formula & symmetry & system & lab value & functional & remark & result \\
\hline
Ag2PdSn & P3m1 & - & - & DFT (LDA) & doubtful & average vF 8.089 10⁵ m/s \\
Ru3Ni & I4/mmm & P = 2 GPa & - & DFT (PBEsol) & - & average vF 3.381 10⁵ m/s \\
MnPd & P4/mmm & P = 12 GPa & MnPd (CuAuI type, P4/mmm) at ambient pressure: ordered moment 4.4 μB (for Mn, 298 K, neutron diffraction) & DFT (PBEsol) & not the ground state & average vF 5.046 10⁵ m/s; degree of spin polarisation around EF -46.67 %; largest local magnetic moment (spin contribution) 3.633 μ_B \\
CaZn & Cmcm & shear strain of +2.4% between the [100] and [010] directions & - & DFT (LDA) & doubtful & average vF 4.213 10⁵ m/s \\
L12 TiCo3 & Pm-3m & +2.4% uniaxial strain along [111] & - & DFT (PBEsol) & - & average vF 2.393 10⁵ m/s; largest local magnetic moment (spin contribution) 1.124 μ_B; strain energy 6.399 meV atom⁻¹; uniaxial normal stress (compression negative) 7.736 GPa \\
NiAs-type scandium monotelluride & - & - & - & MS2 & doubtful & average vF 3.311 10⁵ m/s \\
CrS (chromium monosulfide) & P63/mmc & - & - & MS-PBEl & not the ground state; doubtful & average vF 2.905 10⁵ m/s \\
CaGa2Sb & P4/mmm & - & - & DFT (LDA) & doubtful & average vF 6.883 10⁵ m/s \\